DFT results

| compound | space group | method | calculated band gap [eV] |
|---|---|---|---|
| InSb2AlP3As | Amm2 | HSE06 | 0.00 |